Simulation summary

compound & system & method & remark & Fermi energy relative to the Si VBM at which charge states +1 and -1 are equally stable [eV] & distance of the (+1/-1) trap level below E$_C$ of Si [eV] & trap energy E$_T$ − E$_V$ for the +1/-1 transition, with respect to the a-SiO$_2$ valence band [eV] & CTL (+1/-1) depth below the a-SiO$_2$ CBM [eV] \\
\hline
interstitial H in the SiO$_2$/Si(111) interface region & within amorphous SiO$_2$, 0.1 Å off interface 2, attached to 2 Si in charge state q = +1, to 1 Si in charge state q = -1 & DFT-HSE06 & one site in one model; this method missed its lab check & 0.90 & 0.23 & 4.55 & 2.93 \\